At the DD-PBE0 on HSE06 geometries level, the complex formed by a Zr-for-Al substitution and a F-for-O substitution in corundum (Al2O3) (charge -1, spin 1/2, about C1 symmetry, nucleus: Al with 5 O at 1.89 to 2.05 Å, 3.06 Å from the atom with the most spin) (remark: the isotropic part lacks core polarization) shows an isotropic ²⁷Al hyperfine coupling a of -39.5 MHz and an axial ²⁷Al hyperfine coupling b (A∥ = a + 2b) of 2.77 MHz.